DFT results

LaPtSb (space group F-43m) was studied in PET-OMAD-S (machine-learned potential), where its G_Hill equals 27.97 GPa, its polycrystalline Young's modulus (Hill) equals 76.63 GPa, its c11 equals 160.2 GPa, its c12 equals 67.02 GPa, its c44 equals 19.63 GPa and its Poisson's ratio (Hill) equals 0.370.
Within PBEsol, ordered Sn0.25Si0.75 (space group P-4m2) (+3% uniaxial strain along [100], other dimensions held) is found to have an E_strained − E_unstrained of 8.832 meV atom⁻¹ and a uniaxial normal stress (compression negative) of 4.077 GPa.
germanium (space group P42/mnm) was studied in SCAN (remark: doubtful: it includes the strain energy of another functional's geometry), where its total energy with respect to the diamond structure equals 113.2 meV atom⁻¹.
Within HSE06, ScCo2In intermetallic (space group Cmmm) is found to have a volume per atom of 14.5 Å3/atom.
AgCuGa2O4 (silver copper gallium oxide) (space group P-6m2) was studied in PBEsol (remark: doubtful), where its orientationally averaged effective hole mass (harmonic average) equals 4.792 m0.
Within r2SCAN, ordered K0.5Li0.5TaO3 (space group Fm-3m) is found to have an electron effective mass of 0.42 m0.
Li4RaSb2 (space group R-3m) (+0.5% biaxial strain in the (0001) plane) was studied in revTPSS, where its volume per atom equals 25.8 Å3/atom.
Within PBEsol, LuTeH (space group P-6m2) is found to have a compression modulus of 80 GPa.
Within HSE06, SrCu4P2 (space group R-3m) is found to have an average DOS within approximately ±0.2 eV of the Fermi level of 0.106 states/eV per atom, a G_Hill of 39.11 GPa, a polycrystalline Young's modulus (Hill) of 102.4 GPa, a c11 of 178.2 GPa, a c12 of 67.85 GPa and a c13 of 41.45 GPa.
CaZn2Al2 intermetallic (space group P4/nmm) was studied in r2SCAN+SOC, where its ΔH_f equals -0.30 eV/atom.
Within PBEsol, Zn6S3Se2Te (space group P3m1) (remark: without LO-TO splitting) is found to have an ω_max(Γ) of 327 cm⁻¹.
RbCrS2 (rubidium chromium sulfide) (space group R3m) (+2% biaxial strain in the (10-10) plane, other dimensions held) was studied in PBEsol0 (remark: without LO-TO splitting), where its ω_max(Γ) equals 346 cm⁻¹.